dissociation of adsorbed HF into F* and H* on Mo(110) at a F precoverage of 7.1 nm⁻², 1.12 nm² cell | optB88-vdW//rev-vdW-DF2 (remark: not checked against measurements; the layer rearranges into a higher form than its reference, and a lower one may exist; an adsorbed state may be short-lived) | reaction energy (each species adsorbed separately): -1.14 eV